Calculated properties

Formula, Symmetry, System, Theory, Result
SiN2, Pa-3, -, r2SCAN, volume 7.3 Å³ per atom
monoclinic B1 N3 Ti4, C2/m, "V_N⁰, N-rich limit", r2SCAN, formation energy 2.91 eV